Simulation summary

Within ωB97M-V//r2SCAN+rVV10, the reaction F* + Hf(MeCp)2Me(OMe) → OMe* + Hf(MeCp)2MeF (Hf(MeCp)2Me(OMe) = methoxo(methyl)bis(methylcyclopentadienyl)hafnium) on amorphous HfO2 with 6.7 F per nm² (1.19 nm² cell) (remark: not checked against measurements; one patch of a glass that a learned potential made; the slab has a lower form) is found to have a reaction energy (from the separated reactants to the adsorbed products) of -1.54 eV, a reaction energy (from the separated reactants to the separated products) of -0.21 eV and a desorption energy of the gaseous product of 1.33 eV.

Co(CO)3(NO) adsorbed on a full inhibitor layer of butanethiol (bound by BuSH → C4H9S* + ½ H2; 5.6 per nm²), less one molecule per cell, on bare (100) face of TiN (A = 1.78 nm² per cell) was studied in r2SCAN+rVV10 (remark: not checked against measurements; its electronic state is in doubt; the reference layer relaxed to a lower form), where its molecular adsorption energy (negative if bound) equals -0.39 eV.

Within r2SCAN+rVV10, H2 adsorbed on a full inhibitor layer of butylphosphonic acid (bound by BuPO3H2 + H* → PC4H10O3* + H2; 5.1 per nm²) on H-passivated Si(100)-2×1 with each dimer atom bonded to one H (A = 1.18 nm² per cell) is found to have a change in the cell's dipole moment on adsorption (positive if its positive end points outward) of 0.00 e Å, a zero-point correction to the adsorption energy of 0.03 eV and a harmonic entropy of adsorption (250 °C, 1 bar) of -57 J/(mol K).

The reaction [C5H9O2]* + Ru(tmm)(CO)3 → [C5H9O2]Ru(tmm)(CO)2* + CO (Ru(tmm)(CO)3 = tricarbonyl(trimethylenemethane)ruthenium) at a full inhibitor layer of pivalic acid (bound by tBuCOOH → C5H9O2* + ½ H2; 3.4 per nm²) on bare Cu(111) (1.48 nm² cell, gas at 10 Pa) was studied in transition-state theory on r2SCAN+rVV10 (remark: not checked against measurements; a higher saddle may lie on the way; an unconfirmed saddle; with estimated vibrations), where its log10 of the net rate per site in s⁻¹, ignoring competing reactions (150 °C) equals -28.8, its log10 of the net rate per site in s⁻¹, ignoring competing reactions (250 °C) equals -23.5 and its log10 of the net rate per site in s⁻¹, ignoring competing reactions (350 °C) equals -19.9.

Tricarbonyl(trimethylenemethane)ruthenium adsorbed on a full inhibitor layer of butanethiol (bound by BuSH → C4H9S* + ½ H2; 5.0 per nm²), less one molecule per cell, on Mo(110) with a (2×1) array of threefold-coordinated O adatoms at a coverage of 0.5 ML (A = 1.82 nm² per cell) was studied in r2SCAN+rVV10 (remark: not checked against measurements; the reference layer relaxed to a lower form), where its molecular adsorption energy (negative if bound) equals -0.47 eV.

The reaction MoF6 → MoF5* + F* at a full inhibitor layer of butylphosphonic acid (bound by BuPO3H2 + OH* → PC4H10O3* + H2O; 5.4 per nm²) on a-Al<sub>2</sub>O<sub>3</sub> with a surface OH coverage of 7.2 per nm² (cell footprint 1.11 nm², gas pressure set to 10 Pa) was studied in transition-state theory on optB88-vdW//r2SCAN+rVV10 (remark: not checked against measurements; from a constrained structure, not a true saddle; one patch of a glass that a learned potential made; the reference layer relaxed to a lower form; the slab has a lower form; with estimated vibrations), where its log10 of the rate constant of the reaction from the adsorbed state in s⁻¹ (400 °C) equals -34.0.

Dicarbonyl(cyclopentadienyl)cobalt adsorbed on a full inhibitor layer of acetic acid (bound by AcOH → C2H3O2* + ½ H2; 7.6 per nm²) on bare Ru(0001) (1.57 nm² cell) was studied in r2SCAN+rVV10, where its shortest distance from the molecule's H to an inhibitor's H equals 2.42 Å, its height of the precursor's Co above the undisturbed layer's top heavy atom equals 3.5 Å and its net Bader charge of the adsorbed molecule equals 0.00 e.

Within transition-state theory on r2SCAN+rVV10, the reaction [C2H3O2]* + Mo(PhEt)2 → [C2H3O2]Mo(PhEt)* + PhEt (Mo(PhEt)2 = bis(ethylbenzene)molybdenum) at a full inhibitor layer of acetic acid (bound by AcOH + OH* → C2H3O2* + H2O; 3.4 per nm²), less one molecule per cell, on a-SiO<sub>2</sub> with a surface OH coverage of 4.1 per nm² (cell footprint 1.45 nm², gas pressure set to 10 Pa) (remark: not checked against measurements; a structure isn't fully relaxed; from a constrained structure, not a true saddle; one patch of a glass that a learned potential made; the constraint may raise the top; the products lie above the transition state; the separated products may be too high; the slab has a lower form; with estimated vibrations) is found to have a log10 of the net rate per site in s⁻¹, ignoring competing reactions (150 °C) of -14.8, a log10 of the net rate per site in s⁻¹, ignoring competing reactions (250 °C) of -12.1 and a log10 of the net rate per site in s⁻¹, ignoring competing reactions (350 °C) of -10.4.

Within transition-state theory on rev-vdW-DF2//r2SCAN+rVV10, the reaction Ta(NMe2)5 → Ta(NMe2)4* + NMe2* (Ta(NMe2)5 = pentakis(dimethylamido)tantalum) at a full inhibitor layer of bis(dimethylamino)dimethylsilane (bound by SiMe2(NMe2)2 → SiC4H12N* + C2H6N*; 1.3 per nm²), less one molecule per cell, on bare TaN(100), cubic phase, distorted (cell footprint 1.54 nm², gas pressure set to 10 Pa) (remark: not checked against measurements; from a constrained structure, not a true saddle; its electronic state is in doubt; the ideal slab's distortion is peculiar to this cell; the product can fall back, so it assumes a further step that takes 1 s; with estimated vibrations) is found to have a log10 of the net rate per site in s⁻¹, ignoring competing reactions (150 °C) of -1.1, a log10 of the net rate per site in s⁻¹, ignoring competing reactions (250 °C) of -4.2 and a log10 of the net rate per site in s⁻¹, ignoring competing reactions (350 °C) of -6.3.

Within transition-state theory on rev-vdW-DF2//r2SCAN+rVV10, bis(ethylcyclopentadienyl)ruthenium adsorbed on a full inhibitor layer of aniline (bound by aniline + OH* → C6H6N* + H2O; 2.7 per nm²), less one molecule per cell, on amorphous MoO3 with 4.1 OH per nm² (a model of molybdenum's native oxide) (1.46 nm² cell, gas at 10 Pa) (remark: not checked against measurements; one patch of a glass that a learned potential made; with estimated vibrations) is found to have a log10 of the equilibrium fractional coverage by the intact molecule, ignoring reactions (250 °C) of -7.1.

Within transition-state theory on r2SCAN+rVV10, the reaction C3H9Si* → CH3* + C2H6Si* at a full inhibitor layer of (dimethylamino)trimethylsilane (bound by SiMe3(NMe2) → SiC3H9* + C2H6N*; 1.2 per nm²) on W(110) with a (2×1) array of threefold-coordinated O adatoms at a coverage of 0.5 ML (A = 1.70 nm² per cell) (remark: this method missed its lab check on layers' densities and losses; the products may lie far above their lowest places; with estimated vibrations) is found to have a log10 of the reverse rate constant in s⁻¹ (250 °C) of 0.6.

Within r2SCAN+rVV10, an inhibitor layer of butanethiol (bound by BuSH → C4H9S* + ½ H2) on bare (110) face of NiAl (0.92 nm² surface unit cell, packing density 1.1 molecules/nm²) is found to have a work function of 3.85 eV.

Within transition-state theory on r2SCAN+rVV10, the reaction Ru(cymene)(chd) → Ru(cymene)* + chd (Ru(cymene)(chd) = (1,3-cyclohexadiene)(p-cymene)ruthenium) on amorphous Si<sub>3</sub>N<sub>4</sub>, surface groups: 4.3 NH<sub>2</sub>/nm² + 4.3 NH/nm² (cell footprint 1.16 nm², gas pressure set to 10 Pa) (remark: this method missed its lab check on sticking probabilities; a lower path may exist; its edge-sharing tetrahedra may be unusually reactive; one patch of a glass that a learned potential made; the slab has a lower form) is found to have a log10 of the prefactor of the reaction from the adsorbed state in s⁻¹ (250 °C) of 12.5 and a log10 of the rate constant of the reaction from the adsorbed state in s⁻¹ (250 °C) of -16.4.

Within transition-state theory on r2SCAN+rVV10, MoO2Cl2 adsorbed on a full inhibitor layer of butylphosphonic acid (bound by BuPO3H2 → PC4H10O3* + H*; 2.8 per nm²), less one molecule per cell, on OH-terminated wz-CoO(0001), 5.7 bridge-bonded OH per nm², a model for cobalt's native oxide (A = 1.40 nm² per cell) (remark: not checked against measurements; with estimated vibrations) is found to have a Arrhenius activation energy of molecular desorption (400 °C) of 2.12 eV, a log10 of the prefactor of molecular desorption in s⁻¹ (400 °C) of 17.7, a log10 of the rate constant of molecular desorption in s⁻¹ (250 °C) of -2.7, a log10 of the rate constant of molecular desorption in s⁻¹ (400 °C) of 1.8 and a log10 of the rate constant of molecular desorption in s⁻¹ (550 °C) of 4.7.

The reaction O-[C3H9Si]* + Hf(NMe2)4 → O-Hf(NMe2)3* + [C3H9Si]NMe2 (Hf(NMe2)4 = tetrakis(dimethylamido)hafnium) at a full inhibitor layer of (dimethylamino)trimethylsilane (bound by SiMe3(NMe2) + H* → SiC3H9* + C2H7N; 2.8 per nm²) on ZnO(0001) (wurtzite, hydroxylated, bridging OH 5.6/nm²) (A = 1.44 nm² per cell) was studied in HSE06-D3(BJ)//r2SCAN+rVV10 (remark: not checked against measurements; the polar slab has an unscreened field), where its reaction energy (from the separated reactants to the adsorbed products) equals 1.67 eV.